Calculated properties

* amorphous InGaZnO4 cooled from the melt at 270 K/ps, O atom (bonded to 2 Ga and 2 Zn; 3.61 Å from the defect) at an O vacancy (charge 0; the missing O was bonded to 1 In and 2 Zn; nearest metals Zn at 1.7 Å, Zn at 1.7 Å, In at 2.5 Å, Ga at 3.6 Å and Zn at 3.6 Å): HSE06 on r2SCAN geometries (remark: such values missed their lab check; a learned potential made the glass; the sign means little, as η is near 1) ¹⁷O quadrupole coupling C_Q (eQV_zz/h) 2.85 MHz